Ag₃AuBr₆ (#10) was studied in HSEsol, where its average volume per atom equals 27.4 Å^3/atom.

B₄Na₂Rh₃Ru₃ (#191) was studied in DFT-r2SCAN, where its computed band gap E_g equals 0.00 eV.

Within r²SCANh, H₄Na₂Pt (#123) is found to have a net magnetization of 0.00 μB/atom.

LiCo4Ge3 (Im-3m) was studied in a learned potential, on a structure that the potential relaxed and DFT didn't, where its MLIP-relaxed volume (no DFT relaxation) equals 11.41 Å^3/atom, its formation energy from a machine-learning potential on its own relaxed structure without DFT relaxation equals -0.164 eV/atom and its MLIP energy above competing phases (MLIP-relaxed structure, no DFT relaxation) equals 83 meV atom⁻¹.

Within DFT-HSE06, AsO₄Sb (#11) is found to have a computed band gap E_g of 4.71 eV.

AuBi₂La (#129) was studied in r²SCAN+rVV10, where its average volume per atom equals 27.6 Å^3/atom.

CsF₄Mn (#127) was studied in r²SCAN+U+rVV10, where its formation energy equals -2.98 eV/atom.

bct silicon (#139) was studied in DFT-r2SCAN, where its formation energy equals 0.12 eV/atom.